First-principles data

1. MgMn3Ru3P4 (P-6m2): r²SCAN formation energy -0.68 eV/atom
2. cubic strontium hafnate (Pm-3m): r²SCAN+SOC r2SCAN+SOC band gap 4.28 eV; vs measured: band gap = 6.1 eV (cubic perovskite)
3. KAgPS3 (C2/m): r²SCAN+rVV10 conduction-band density-of-states effective mass 1.0 m0, effective conduction band density of states (300 K) 2.6e+19 cm^-3, CB1–CB2 separation 0.93 eV, hole mass 0.82 m0, m*_DOS,h 0.93 m0, effective DOS Nv (T = 300 K) 2.3e+19 cm^-3
4. triclinic C₂₀H₂₃N₃O₆S₂ (P1): r²SCAN+rVV10 density 1.51 g/cm3
5. triclinic Rb₄BeO₃ (P-1): r²SCAN energy above the ground-state hull 0.0 meV atom⁻¹, energy of cohesion 3.56 eV/atom, density 4.09 g/cm3
6. monoclinic C₇H₁₀F₆O₃ (P2₁): r²SCAN+rVV10 conduction-band density-of-states effective mass 1.5 m0, effective conduction band density of states (300 K) 4.7e+19 cm^-3, CB1–CB2 separation 0.29 eV, hole mass 6.9 m0, m*_DOS,h 7.5 m0, effective DOS Nv (T = 300 K) 5.1e+20 cm^-3
7. tetragonal MgAu₆Bi (P4/mmm): r²SCAN (remark: elastically unstable) C11 134 GPa, C12 117 GPa, C13 96.1 GPa, C33 110 GPa, C44 -11.4 GPa, C66 28.5 GPa
8. trigonal Ca₃Au₂Sb (P-3m1): r²SCAN resistivity–mean free path product along the worst axis 68.7 ×10⁻¹⁶ Ω m²